DFT results

With SOGGA, we obtain for a tungsten-for-zirconium substitution (16-fold site) in Cu1 N2 Zr4 (P2_1/m) (site fraction 1/16) a density of states N(E) averaged over approximately E_F ± 0.4 eV of 0.465 states/eV per atom. With DFT (PBEsol), we obtain for Al1 Au1 Hf1 (P-6m2) (remark: doubtful) a density of states N(E) averaged over approximately E_F ± 0.4 eV of 0.489 states/eV per atom. With r2SCAN meta-GGA, we obtain for a manganese-for-iron substitution in Co2 Fe1 Ni4 Pt1 (Pmmm) (site fraction 1/4) a density of states N(E) averaged over approximately E_F ± 0.4 eV of 0.756 states/eV per atom, a spin polarisation near the Fermi level of -62.76 %, a total spin moment m_s of the cell of 40.52 Bohr magnetons and a highest spin moment of any atom of 3.467 Bohr magnetons. With r2SCAN+D3(BJ), we obtain for I substituting for Se in V2Se (P4/nmm) (1 in 8) a density of states N(E) averaged over approximately E_F ± 0.4 eV of 0.767 states/eV per atom. Calculations on Y substituting for In in D019 Ti3In (P63/mmc) (1 in 6) with HSE06 hybrid DFT yield a density of states N(E) averaged over approximately E_F ± 0.4 eV of 0.663 states/eV per atom. With r2SCAN-L, we obtain for neutral interstitial helium in Cr2 Ru1 (Fd-3m) (supercell of 24 atoms) a density of states N(E) averaged over approximately E_F ± 0.4 eV of 0.815 states/eV per atom. Calculations on a neutral Mn vacancy in MnCoB2 (Pmc21) (32-atom cell) with r2SCAN+rVV10 yield a density of states N(E) averaged over approximately E_F ± 0.4 eV of 0.491 states/eV per atom, a spin polarisation near the Fermi level of -34.69 %, a total spin moment m_s of the cell of 15.66 Bohr magnetons and a highest spin moment of any atom of 2.386 Bohr magnetons. Calculations on a neutral Ag-on-Pd antisite (site 2 of 4) in NbPd9Ag2 (P4/mmm) (24-atom cell) with TM yield a density of states N(E) averaged over approximately E_F ± 0.4 eV of 0.763 states/eV per atom. With BEEF-vdW, we obtain for a neutral vacancy on the lanthanum sublattice (site 1 of 2) in As1 Ge5 La8 (I-4) (supercell of 28 atoms) a density of states N(E) averaged over approximately E_F ± 0.4 eV of 0.635 states/eV per atom. With SG4, we obtain for a neutral vacancy on the silicon sublattice (site 1 of 3) in C6 Si3 Ta2 Ti1 (P3m1) (supercell of 36 atoms) a density of states N(E) averaged over approximately E_F ± 0.4 eV of 0.373 states/eV per atom. With r2SCAN+D3(BJ)-ATM, we obtain for Sb substituting for Ge (5-fold site) in Ca2Ir4ZnGe3 (C222) (1 in 9) a density of states N(E) averaged over approximately E_F ± 0.4 eV of 0.372 states/eV per atom. With rVV10, we obtain for Hf2 Se4 Te2 Ti1 (C2/m) (remark: doubtful) a density of states N(E) averaged over approximately E_F ± 0.4 eV of 0.368 states/eV per atom. Calculations on Zr substituting for Ca (site 2 of 3) in SrCa5Mg4 (P4/mmm) (1 in 20) with HISS yield a density of states N(E) averaged over approximately E_F ± 0.4 eV of 0.735 states/eV per atom. Calculations on N substituting for O (site 3 of 11) in Magnéli phase Ti6O11 (P-1) (1 in 22) with r2SCAN meta-GGA yield a density of states N(E) averaged over approximately E_F ± 0.4 eV of 0.398 states/eV per atom, a spin polarisation near the Fermi level of 41.45 %, a total spin moment m_s of the cell of 2.966 Bohr magnetons and a highest spin moment of any atom of 0.412 Bohr magnetons. Calculations on a neutral P-on-Cu antisite (next to 12 Cu) in Cu7P (Fm-3m) (32-atom cell) with r2SCAN meta-GGA yield a density of states N(E) averaged over approximately E_F ± 0.4 eV of 0.268 states/eV per atom. Calculations on S5 Te3 W4 (Pm) with DFT-LDA yield a density of states N(E) averaged over approximately E_F ± 0.4 eV of 0.271 states/eV per atom. Calculations on N5 Nb2 Ta3 (P-6m2) with DFT (PBEsol) yield a density of states N(E) averaged over approximately E_F ± 0.4 eV of 0.122 states/eV per atom. Calculations on P substituting for Te in Sc5Si2Te (Fmmm) (1 in 4) with HSE06 hybrid DFT yield a density of states N(E) averaged over approximately E_F ± 0.4 eV of 0.855 states/eV per atom. With SOGGA11, we obtain for an iron-for-cobalt substitution in Co4 Ni4 Pt5 (P-1) (site fraction 1/8) a density of states N(E) averaged over approximately E_F ± 0.4 eV of 1.250 states/eV per atom, a spin polarisation near the Fermi level of -48.59 %, a total spin moment m_s of the cell of 23.61 Bohr magnetons and a highest spin moment of any atom of 2.807 Bohr magnetons. Calculations on Ge3 Si3 Ti10 (Amm2) with r2SCAN+SOC yield a density of states N(E) averaged over approximately E_F ± 0.4 eV of 0.651 states/eV per atom. With DFT (PBEsol), we obtain for Al1 Au1 (Pnma) a density of states N(E) averaged over approximately E_F ± 0.4 eV of 0.239 states/eV per atom. Calculations on famatinite-type Cu3AsSe4 with HISS yield a density of states N(E) averaged over approximately E_F ± 0.4 eV of 0.006 states/eV per atom. With DFT (PBEsol), we obtain for a lithium-for-gold substitution in Au1 Ga1 La6 (C2/m) (site fraction 1/4) a density of states N(E) averaged over approximately E_F ± 0.4 eV of 1.204 states/eV per atom. Calculations on a neutral rhodium-on-manganese antisite in Mn1 Rh2 Zr1 (P4/mmm) (supercell of 32 atoms) with DFT (PBEsol) (remark: not the ground state) yield a density of states N(E) averaged over approximately E_F ± 0.4 eV of 0.608 states/eV per atom, a spin polarisation near the Fermi level of 8.55 % and a total spin moment m_s of the cell of 31.63 Bohr magnetons. With MGGAC, we obtain for a silicon-for-selenium substitution (site 2 of 4) in 4Hc-tantalum diselenide (12.5% Si doping) a density of states N(E) averaged over approximately E_F ± 0.4 eV of 0.594 states/eV per atom. Calculations on a neutral Y-on-Rh antisite in Y2Rh3Au (R-3m) (24-atom cell) with r2SCAN meta-GGA yield a density of states N(E) averaged over approximately E_F ± 0.4 eV of 0.735 states/eV per atom. With HSE06 hybrid DFT, we obtain for a neutral Ni-on-S antisite (next to 3 Co and 1 Ni) in Co5NiS8 (I-4m2) (28-atom cell) a density of states N(E) averaged over approximately E_F ± 0.4 eV of 0.384 states/eV per atom. With r2SCAN meta-GGA, we obtain for neutral interstitial oxygen in Ca3 Cu1 In3 Si2 (P31m) (supercell of 27 atoms) a density of states N(E) averaged over approximately E_F ± 0.4 eV of 0.255 states/eV per atom. With LAK, we obtain for KNi2Te2 (Fmmm) a density of states N(E) averaged over approximately E_F ± 0.4 eV of 0.971 states/eV per atom. With DFT-LDA, we obtain for YZnSn (P63/mmc) a density of states N(E) averaged over approximately E_F ± 0.4 eV of 0.207 states/eV per atom. Calculations on Fe1 Ru5 Sc6 (C2/m) with HSE12s yield a density of states N(E) averaged over approximately E_F ± 0.4 eV of 0.462 states/eV per atom, a spin polarisation near the Fermi level of -10.38 % and a highest spin moment of any atom of 3.459 Bohr magnetons. With DFT (PBEsol), we obtain for Zn substituting for Al (4-fold site) in In4Al2N5As (Cm) (1 in 6) a density of states N(E) averaged over approximately E_F ± 0.4 eV of 0.042 states/eV per atom.